Simulation summary

We ran PBEsol on HSE06 geometries on Ge at the Al position neighboring a N interstitial in wurtzite AlN (space group P63mc) (charge -1, spin 1/2, about Cs symmetry, nucleus: Al with 4 N at 1.87 to 1.89 Å, 4.94 Å from the atom with the most spin, mean of 2 alike) (remark: this charge is never the stable one; the isotropic part lacks core polarization) and found that its isotropic component of the aluminum-27 hyperfine interaction is 17.8 MHz and its b(²⁷Al) = (A_∥ − A_iso)/2 is 0.72 MHz.

When Re at the Al position in corundum (Al2O3) (charge +1, spin 3/2, about C3 symmetry, nucleus: Al with 6 O at 1.85 to 1.97 Å, 3.3 Å from the atom with the most spin, mean of 3 alike) is calculated with HSE06 (remark: the isotropic part lacks core polarization), the isotropic component of the aluminum-27 hyperfine interaction is 5.52 MHz and the b(²⁷Al) = (A_∥ − A_iso)/2 is 0.78 MHz.

We ran r2SCAN on HSE06 geometries on Al at the Sn position neighboring Al at the Sn position in rutile SnO2 (charge -1, spin 1/2, about Cs symmetry, nucleus: Al with 6 O at 1.87 to 2.16 Å, part of the defect, 2.16 Å from the atom with the most spin) (remark: the isotropic part lacks core polarization) and found that its isotropic component of the aluminum-27 hyperfine interaction is -11.6 MHz and its b(²⁷Al) = (A_∥ − A_iso)/2 is 0.68 MHz.